Crystal	Symmetry	System	Theory	Remark	Result
WTiO4	P21/c	(001) surface, 9.8 Å film	PBEsol	-	EA 4.69 eV
GaGeTe	-	neutral Ga vacancy in a sheet, 24-atom cell	PBE	doubtful	net spin magnetic moment per cell 0.336 μB; largest atomic spin magnetic moment 0.135 μB
Ni4GeSi3	#146	-	rSCAN	-	density of electronic states g(E) within roughly 0.4 eV on either side of the Fermi level 0.352 states/eV per atom
Fe3Ru	#44	-	PBEsol	doubtful	alloy formation energy referenced to the P63/mmc phases of ruthenium and iron 59.06 meV/atom
Zr3TiO8	#121	Zr_i^0 center, 24-atom supercell	PBEsol	-	largest atomic shift in the host crystal 0.252 Å
In2AlBO6	R32	-	LDA	-	calculated Eg 1.85 eV
In3Sn2	#12	(110) surface, d_slab = 9.2 Å	PET-OMAD-S (machine-learned potential)	-	E_surf 0.42 J/m²
HfZrTi2O8	Amm2	-	PBEsol	-	Γ-point frequency of the computational cell's topmost phonon branch 738.5 1/cm
TiNF	I41md	In substituting for Ti, 1 in 10	PBEsol	-	lattice parameter a 3.893 Å; c 9.981 Å; mean dopant–neighbour distance over the 5 closest atoms 2.128 Å; relative variation of the volume per atom 2.809 %
Sb4SeTe5	-	atomically thin sheet	HSE06@PBE	-	EA 4.07 eV
Fe2GeSi	#4	-	SevenNet-0 (machine-learned potential)	-	cell volume per atom 11.8 Å³/atom
PbSi5Ge6	#156	Bi_Ge center (site 2 of 6), 1 in every 18 substituted	AM05	-	density of electronic states g(E) within roughly 0.4 eV on either side of the Fermi level 0.206 states/eV per atom